Calculations on La5Cu2Au3Al15 (#107) with DFT-r2SCAN yield a volume of 20.4 Å³ per atom. With DFT-r2SCAN, we obtain for BaYCuS3(130) (#63) an ionization energy of 4.01 eV. With DFT-r2SCAN, we obtain for Ti4WC5 (#12) a volume of 10.1 Å³ per atom. With HSE06 with spin-orbit coupling, we obtain for HfSe5 (Cmcm) a band gap by HSE06 with spin-orbit coupling of 0.11 eV and a topological band gap by HSE06 of 0.00 eV. Calculations on AlCrO3 (#148) with r2SCAN+U yield a largest atomic moment of 2.41 μB, a magnetisation of 0.00 T and a lead of parallel spins over the best other order of -76 meV per magnetic atom. Calculations on La2B4O9 (#2) with DFT-HSE06 yield a calculated least direct gap of 6.92 eV, a calculated band gap with spin-orbit coupling of 6.91 eV, a density of 5.00 g/cm³ and an energy above competing phases of 5 meV/atom. Calculations on Sc3SiSe2 (P-3m1) (spin-orbit: if heavy) with DFT-r2SCAN yield a phonon-limited resistivity at 300 K along the best direction in r2SCAN, with any correction for spin-orbit coupling of 26.31 μΩ cm, a ratio of the highest to the lowest resistivity by direction in r2SCAN, with any correction for spin-orbit coupling of 1.10, a phonon-limited resistivity at 77 K by Ziman's formula of 3.86 μΩ cm, a rise of the phonon-limited resistivity with temperature at 300 K in r2SCAN, with any correction for spin-orbit coupling of 0.371 % per K, a Drude lifetime of the electrons at 300 K in r2SCAN, with any correction for spin-orbit coupling of 11.6 fs and a plasma energy in r2SCAN, with any correction for spin-orbit coupling of 3.88 eV. Calculations on LiVAs (#129) with DFT-r2SCAN yield a formation energy of -0.69 eV per atom.